Calculated properties

[HSE06] AcBa2I2LaO4 (Amm2) (remark: doubtful: it includes the strain energy of another functional's geometry): enthalpy of mixing ΔH_mix from the I4mm end members BaAcO2I and BaLaO2I = -1.105 meV atom⁻¹